Simulation summary

Q: What does LAK ΔSCF on r2SCAN geometries give for a Ti atom (bonded to 5 N at 1.99 to 2.14 Å and 1 F at 2.16 Å; bonded to the added F; in the electrode's outer plane) at interstitial F (2.0 Å into the monoclinic HfO2(010) from the electrode's outer plane) in a stack of monoclinic HfO2(010) between TiN(001) electrodes (remark: atoms' shifts narrowly missed their lab check; one small model of the interface; the stack has a lower, rebuilt form; includes a wider rearrangement of the stack; atoms move off their sites)?
A: The Ti 2p binding energy shift with respect to the same atom without the defect is -0.07 eV.

Q: What does PBEsol ΔSCF on r2SCAN geometries give for the Ti vacancy adjacent to the H interstitial in rutile titanium dioxide (P42/mnm) (charge -3, atom: Ti with 6 O at 1.81 to 2.11 Å, 2.8 Å from the defect) (remark: such values missed their lab check, which had only other elements)?
A: The ΔBE(Ti 2p) vs. defect-free bulk is -0.36 eV.

Task: estimate the LAK ΔSCF on r2SCAN geometries result for a Ti atom (bonded to 1 O at 2.05 Å and 5 N at 2.08 to 2.15 Å; bonded to the added O; 4.2 Å into the electrode from the electrode's outer plane) at interstitial O (2.4 Å into the electrode from the electrode's outer plane) in a stack of TiN(001)/monoclinic ZrO2(010)/TiN(001) capacitor with excess oxygen (5.5 atoms/nm²) (remark: atoms' shifts narrowly missed their lab check; one small model of the interface; includes a wider rearrangement of the stack; atoms move off their sites).
Answer: Ti 2p binding energy shift with respect to the same atom without the defect 0.11 eV

Q: What does PBEsol ΔSCF on r2SCAN geometries give for a Ti atom (bonded to 6 O at 1.89 to 2.21 Å and 1 N at 2.16 Å; bonded to the added O; 2.0 Å into the amorphous Al2O3 from the electrode's outer plane) at interstitial O (2.1 Å into the amorphous Al2O3 from the electrode's outer plane) in a stack of amorphous Al2O3 film with TiN(001) top and bottom electrodes and 5.2 × 10¹⁴ cm⁻² of extra oxygen (remark: atoms' shifts narrowly missed their lab check; one small model of the interface; the stack has a lower, rebuilt form; includes a wider rearrangement of the stack; atoms move off their sites; a final state screened by an electron from the metal, up to 1 eV under the poorly screened one)?
A: The Ti 2p binding energy shift with respect to the same atom without the defect is 0.51 eV, the Ti 2p ΔBE, initial-state part (with defect minus without, same atom) is 0.97 eV and the ΔE_B^final(Ti 2p), screening term only, vs. the same atom without the defect is -0.46 eV.

Q: What does PBEsol ΔSCF on r2SCAN geometries give for Ti on Hf's site next to interstitial O in monoclinic HfO2 (P21/c) (charge -2, on the O site with 3 Hf at 2.04 to 2.14 Å, atom: Ti with 7 O at 1.88 to 2.41 Å, part of the defect) (remark: such values missed their lab check, which had only other elements; less sure, as charge may have moved towards the hole)?
A: The Ti 2p core-level binding energy shift relative to substitutional Ti on the Hf site in charge state 0 is -0.47 eV.